[r2SCAN0] rock-salt MgS [Fm-3m], at 10 GPa: calculated band gap = 5.22 eV
[HSE03] orthorhombic ordered Ge₀.₅Si₀.₅O₂ [Cmmm, #65]: calculated band gap = 4.81 eV
[GLLB-SC] wurtzite CdS [P6₃mc, #186]: calculated band gap = 2.32 eV; vs lab value: band gap = 2.4 eV (bulk)
[DFT-r2SCAN] In4N2PSb [Cm], +1% biaxial strain in the (001) plane: calculated band gap = 0.00 eV
[B3LYP] SC16 AlAs: calculated band gap = 1.50 eV; vs lab value: AlAs (cubic, F-43m): band gap = 2.16 eV (indirect)
[DFT-PBEsol] tetragonal ordered CsCl₀.₅Br₀.₅ [P4/mmm, #123]: calculated band gap = 4.65 eV
[GLLB-SC] trigonal As₂Ge₂Te₅ [P3̄m1, #164], +1% axial strain in the [112̄0] direction (remark: doubtful: the k-points may have missed a band edge, or a crossing of bands): calculated band gap = 0.50 eV
[WC] InGaAsSb [Pmm2], -2.4% biaxial strain in the (100) plane: calculated band gap = 0.00 eV
[PW91] AuInTe₂, freestanding sheet: calculated band gap = 0.00 eV
[AM05] tetragonal Si₂W [I4/mmm, #139]: calculated band gap = 0.00 eV; vs lab value: Si2W (hexagonal, P6222): band gap = 0.4 eV (film, resistivity vs temperature)
[GW (G0W0 from PBE)] Ge2SnMgO4 [P4mm]: calculated band gap = 2.19 eV
[r2SCAN+rVV10] orthorhombic ordered MoS₀.₅Te₁.₅ [Imm2, #44], +1% equibiaxial strain in (010), other strain components zero: calculated band gap = 0.49 eV
[TASK] hexagonal Al₂AsB₂N₂P [P6̄m2, #187], +3.6% [112̄0]/[0001] shear strain: calculated band gap = 0.39 eV
[DFT-PBEsol] monoclinic As₂In₄PSb [Pm, #6], (001) biaxial strain, ε = +0.75%: calculated band gap = 0.00 eV
[DFT-PBE] Co4SiGe3 [R3], +3% biaxial strain in the (0001) plane: calculated band gap = 0.00 eV
[HSE06@PBE] BaMg2F6 [P-3m1]: calculated band gap = 7.96 eV
[DFT-r2SCAN] cubic Fe₃NiO [Pm3̄m, #221], lattice parameters set to Fe₃NiN values: calculated band gap = 0.00 eV
[rSCAN] monoclinic ordered Sn₀.₂₅Si₀.₇₅O₂ [P2/m, #10], lattice parameters set to GeSi₃O₈ values: calculated band gap = 4.68 eV
[DFT-PBEsol] PdZnPb8 [C222], +1.6% biaxial strain in the (010) plane: calculated band gap = 0.00 eV
[DFT-PBE] TiNiAl2 [I4/mmm], +4.5% uniaxial strain along [001]: calculated band gap = 0.00 eV
[HSE06@PBE] rhombohedral BN₂Sb [R3, #146]: calculated band gap = 3.46 eV
[DFT-PBEsol] tetragonal HgSSeZn [P4/mmm, #123]: calculated band gap = 0.00 eV
[DFT-r2SCAN] orthorhombic ordered Hf₀.₅Ti₀.₅N [Pmmn, #59], (001) biaxial strain, ε = -0.75%: calculated band gap = 0.00 eV
[DFT-PBE] cubic AuCl₆Rb₂Y [Fm3̄m, #225]: calculated band gap = 2.04 eV